First-principles data

[hybrid DFT (HSE06)] polar orthorhombic (Pca21) Hf0.5Zr0.5O2 with Y on 12.5% of the cation sites, Ce on 6.25% of the cation sites and compensating vacancies on 3.12% of the O sites, stress-free, one quasi-random Hf13Zr13Y4Ce2O62 cell (remark: not checked against measurements; the polar phase is strongly distorted; a more distorted form of the stress-free polar phase is lower): mean optical permittivity = 4.48
[harmonic transition-state theory on r2SCAN+rVV10//rev-vdW-DF2] the reaction Ta(Cp)* → Ta(cyclo[CCHCHCHCH])* + H* on Si-terminated TaSi2(10-12) (remark: the same calculation in rev-vdW-DF2 missed its lab check on barriers): log10 of the forward rate constant in s⁻¹ (200 °C) = -5.5, log10 of the forward rate constant in s⁻¹ (300 °C) = -2.3, log10 of the forward rate constant in s⁻¹ (400 °C) = -0.1, log10 of the backward rate constant in s⁻¹ (300 °C, per site at unit coverages) = -0.7
[ωB97M-V without VV10//ωB97X-D3(BJ)] gaseous N2H2, name: diazene: dipole moment = 0.00 D, mean static electronic polarizability = 2.79 Å³
[optB88-vdW//rev-vdW-DF2] CH3CHOH/Ir(111) (remark: the same calculation in rev-vdW-DF2 missed its lab check): formation energy (against CH4(g), H2O(g) and H2(g)) = 1.12 eV
[transition-state theory on r2SCAN+rVV10] bare cubic TaN(100), distorted, reaction MoO2Cl2 → MoO2Cl* + Cl*, 1.54 nm² supercell, gas pressure 10 Pa (remark: this method missed its lab check on sticking probabilities; a higher saddle may lie on the way; a structure isn't fully relaxed; the ideal slab's distortion is peculiar to this cell; the product can fall back, so it assumes a further step that takes 1 s; the product is barely a minimum; the saddle may be that of another motion): log10 of the net rate per site in s⁻¹, ignoring competing reactions (150 °C) = -9.2, log10 of the net rate per site in s⁻¹, ignoring competing reactions (250 °C) = -7.4, log10 of the net rate per site in s⁻¹, ignoring competing reactions (350 °C) = -6.1, log10 of the net rate per site in s⁻¹, ignoring competing reactions (450 °C) = -5.2
[DFT (r2SCAN)] polar orthorhombic HfO2 (space group Pca2_1) with 12.5% of the cations replaced by Gd and 12.5% by Nb, at zero stress, one Hf24Gd4Nb4O64 SQS realization, spatially uniform switching, roles of polar and spacer layers exchanged (remark: the same calculation in r2SCAN+rVV10 missed its lab check; real films switch at far lower fields): intrinsic coercive field from the path's steepest slope (forward) = 7.6 MV/cm, intrinsic coercive field from the path's steepest slope (backward) = 12.0 MV/cm
[transition-state theory on r2SCAN+rVV10] a-C:H with 36 at.% H (modeled as C96H54), one HF molecule, within the 26-membered carbon ring at a single cell's bottleneck, centred 1.44 Å from the nearest atom of the undeformed glass, tightest contact 1.64 Å between H and C (remark: not checked against measurements; the glass is a bond-switching model; may hold only below about 10^2 Pa; uncertain by an order of magnitude or more; a real film may be far more permeable): log10 of the permeability in mol/(m s Pa) (that cell's, dilute gas, 25 °C) = -29.5
[PBE0-D3(BJ)//ωB97X-D3(BJ)] gaseous RuF3(NH2)⁺, doublet, cation of: amidotrifluororuthenium: electronic energy of the quartet relative to the doublet = 0.37 eV
[optB88-vdW//rev-vdW-DF2] CH3CH(C)NCHC* + O* → CH3C(C)NCHC* + OH* on Ni(111) (remark: the same calculation in rev-vdW-DF2 missed its lab check): activation barrier from the separately adsorbed reactants = 0.94 eV
[RPBE on rescaled r2SCAN geometries] NiAl in Pm-3m, #221, free-standing (110) nanofilm (thickness 1.82 nm), 9-atomic-layer slab, ordered F adsorption on the top side at a coverage of 8.6 × 10¹⁴ atoms/cm², conduction along [1-10] at 300 K (remark: not checked against measurements): ballistic conductance per width (Fermi level shifted by -0.2 eV) = 19.7 G₀/nm, ballistic conductance per width (Fermi level shifted by -0.1 eV) = 20.1 G₀/nm, ballistic conductance per width (Fermi level shifted by +0.1 eV) = 19.6 G₀/nm, ballistic conductance per width (Fermi level shifted by +0.2 eV) = 19.3 G₀/nm
[RPBE//rev-vdW-DF2] CH2NC(CH3)NC/Ru(10-15) (remark: the same calculation in rev-vdW-DF2 missed its lab check): formation energy (against CH4(g), NH3(g) and H2(g)) = 5.67 eV
[HSE06+D3(BJ)] interstitial H near the interface of h-BN on monolayer MoS2, 3.6 Å into the h-BN from interface 2, bonded to 1 N at charge +1, bonded to 2 B at charge -1 (remark: one site in one model): net spin moment (charge state +1) = 0.00 μB, length of the H atom's shortest bond, to N (charge state +1) = 1.036 Å, intrinsic atomic orbital (IAO) charge of the H atom (charge state +1) = 0.36 e
[r2SCAN-D4//PBE0-D3(BJ)] gaseous Co(Me-amd)2, Me-amd: N,N'-dimethylacetamidinato (remark: a ground state's spin is unsure): energy of the doublet relative to the quartet = -1.1 kJ/mol
[r2SCAN on r2SCAN+rVV10 geometries] gaseous dimethoxydimethylsilane (SiMe2(OMe)2), C atom (bonded to 3 H and Si; one of 2 alike), isolated molecule: Bader charge of C (ground state) = -0.77 e, Bader charge of C (with the core hole, counting its charge) = -1.37 e
[ωB97M(2)//PBE0-D3(BJ)] the gas-phase reaction AuCl(SMe2) → AuCl + Me2S (remark: this method missed its lab check): bond dissociation enthalpy at 298 K = 217.2 kJ/mol
[rev-vdW-DF2] freestanding 1T-SnS2 monolayer with one Bi adatom (remark: depends on the cell's size; not checked against measurements): formation energy when neutral (from solid Bi) = 1.04 eV